DFT results

We ran r2SCAN meta-GGA on NaAuS2 (P4/mbm) and found that its formation energy is -0.57 eV atom⁻¹.

When CaCuO3 (Pm-3m) is calculated with r2SCAN meta-GGA, the formation energy is -1.49 eV atom⁻¹.

When YbGa2 (P6/mmm) is calculated with r2SCAN meta-GGA, the formation energy is -0.63 eV atom⁻¹.

When Rh3PbSn2 (P-62m) is calculated with r2SCAN meta-GGA, the formation energy is -0.40 eV atom⁻¹.

We ran r2SCAN meta-GGA on GaAl4GeSb4 (I-4) and found that its formation energy is -0.15 eV atom⁻¹.

We ran r2SCAN meta-GGA on NaCd(SCN)3 (P6_3/m) and found that its formation energy is -0.08 eV atom⁻¹.

We ran r2SCAN meta-GGA on SrPt9Sb2P3 (P6_3/mmc) and found that its formation energy is -0.56 eV atom⁻¹.

When ZrSn2O6 (P-31m) is calculated with r²SCAN+rVV10, the formation energy is -2.47 eV atom⁻¹.